DFT results

DFT-HSE06 gives Zr substituting for Hf in VHf2TaC4 (R-3m) (1 in 8) a substitutional energy of 0.08 eV.
DFT-PBEsol gives a neutral S vacancy in CaSO4 (P6422) (54-atom cell) a net spin magnetic moment per cell of 2 μ_B and a largest single-site spin moment (m_max) of 0.387 μ_B.